DFT results

zinc chromium fluoride ZnCrF5 (C2/c), start: HSE06 by spin-polarised G₀W₀@HSE06 (with PBEsol+U's spin-orbit coupling added) => SOC-corrected G₀W₀ bandgap (HSE06 starting point) 7.59 eV, conduction band edge spin splitting (HSE06+G0W0 with SOC) 0.00 eV, separation between the CBM and the lowest empty d state in spin-orbit-corrected one-shot GW starting from HSE06 0.00 eV
Fe2GeO4 (Fd-3m), start: HSE06 by spin-polarised G₀W₀@HSE06 (with r2SCAN+U's spin-orbit coupling added) => SOC-corrected G₀W₀ bandgap (HSE06 starting point) 2.55 eV, conduction band edge spin splitting (HSE06+G0W0 with SOC) 0.00 eV, separation between the CBM and the lowest empty d state in spin-orbit-corrected one-shot GW starting from HSE06 1.33 eV